First-principles data

crystal, case, method, result
the second intermediate in the aqueous cleavage of the Si-N bond of Si(OSiH3)(NH2)2-NHSiH3 (a cluster model of silicon oxynitride) by HF, "3 further explicit waters, etchant at 1 mol/L, associative path; at this point: adduct", B3LYP-D4/C-PCM, silicon–nitrogen separation along the bond to the leaving group 1.809 Å; interatomic distance between Si and F in the new bond 1.741 Å; angle between the newly formed bond and the leaving-group bond 179 °
the second transition state in the aqueous cleavage of the Si-N bond of Si(OH)3-N(SiH3)2 (a cluster model of silicon nitride) by NH3, "3 further explicit waters, etchant at 1 mol/L, associative path; at this point: Si-N breaks", B3LYP-D4/C-PCM, silicon–nitrogen separation along the bond to the leaving group 2.284 Å; absolute value of the imaginary frequency 134 cm-1
the sixth intermediate in the aqueous cleavage of the Si-N bond of Si(NH2)2F-NHSiH3 (a cluster model of silicon nitride) by F⁻, "6 further explicit waters, etchant at 1 mol/L, associative path; at this point: adduct", B3LYP-D4/C-PCM, silicon–nitrogen separation along the bond to the leaving group 1.830 Å; interatomic distance between Si and O in the new bond 1.669 Å; angle between the newly formed bond and the leaving-group bond 96 °
the first intermediate in the aqueous cleavage of the Si-N bond of Si(NHSiH3)2F-NHSiH3 (a cluster model of silicon nitride) by NH2OH (by its O), "3 further explicit waters, etchant at 1 mol/L, associative path; at this point: adduct", B3LYP-D4/C-PCM, silicon–nitrogen separation along the bond to the leaving group 1.745 Å; interatomic distance between Si and O in the new bond 1.856 Å; angle between the newly formed bond and the leaving-group bond 91 °
third transition state in the aqueous cleavage of the Si-N bond of Si(NH2)3-NH2 (a cluster model of silicon nitride) by HF with H3PO4, "3 further explicit waters, etchant at 1 mol/L, its parts already together, associative path; at this point: Si-O forms and H transfer", B3LYP-D4/C-PCM, silicon–nitrogen separation along the bond to the leaving group 1.889 Å; absolute value of the imaginary frequency 102 cm-1; internuclear distance of the nascent Si–O bond 2.883 Å; ∠(incoming group···central atom–leaving group) 81 °
first TS in the Si-N bond-breaking reaction of HF2⁻(aq) with the SiCN model cluster Si(CH2SiH3)(OH)2-NHSiH3, "3 further explicit waters, etchant at 1 mol/L, associative path; at this point: Si-F forms", B3LYP-D4/C-PCM, silicon–nitrogen separation along the bond to the leaving group 1.892 Å; absolute value of the imaginary frequency 159 cm-1; internuclear distance of the nascent Si–F bond 2.430 Å; ∠(incoming group···central atom–leaving group) 166 °
the second transition state in the aqueous cleavage of the Si-N bond of Si(OH)3-NH2 (a cluster model of silicon nitride) by NH2O⁻, "3 further explicit waters, etchant at 1 mol/L, associative path; at this point: H transfer", B3LYP-D4/C-PCM, silicon–nitrogen separation along the bond to the leaving group 1.857 Å; absolute value of the imaginary frequency 942 cm-1
the second intermediate in the aqueous cleavage of the Si-N bond of Si(NH2)2F-NHSiH3 (a cluster model of silicon nitride) by two HF, "3 further explicit waters, etchant at 1 mol/L, its parts already together, associative path; at this point: adduct", B3LYP-D4/C-PCM, silicon–nitrogen separation along the bond to the leaving group 1.704 Å